| crystal | space group | theory | remark | result |
|---|---|---|---|---|
| TlSc3O | #221 | MACE-MPA-0 (machine-learned potential) | without LO-TO splitting | highest phonon wavenumber at q = 0 (without LO–TO splitting) 350 cm⁻¹ |
| Y2CoIn8 | P4/mmm | r2SCAN meta-GGA | - | cell volume per atom 22.9 Å³/atom |
| MgZnS2 | R3m | r2SCAN meta-GGA | - | frequency of the lowest Γ-point optical mode (negative values denote imaginary frequencies) 58.71 cm⁻¹; relative permittivity εr (electronic contribution, averaged over directions) 4.542; static refractive index n(0) averaged over directions 2.131; extraordinary minus ordinary refractive index -0.038 |
| CuLuO2 | #194 | MACE-MPA-0 (machine-learned potential) | without LO-TO splitting | highest phonon wavenumber at q = 0 (without LO–TO splitting) 691 cm⁻¹ |